Q: What does ωB97X-D3(BJ) give for gaseous Sb4 (name: tetraantimony)?
A: The Hirshfeld charge on each Sb atom is 0.00 e.

Task: estimate the ωB97X-D3(BJ) result for gaseous Sb2⁺ (doublet, cation of: diantimony).
Answer: Hirshfeld charge on each Sb atom 0.50 e and Hirshfeld spin population on each Sb atom 0.50